Computed values

We ran PBEsol on HSE06 geometries on the Be-B pair (Be_Si–B_Si) in 4H-silicon carbide (space group No. 186) (4H polytype, charge 0, spin 1/2, on the hexagonal site of Si and the hexagonal site of Si, about C1 symmetry, nucleus: Si with 4 C at 1.86 to 1.90 Å, 1.86 Å from the atom with the most spin) (remark: the cell is far too small for this state) and found that its Voronoi spin population of the atom is 0.001 electrons.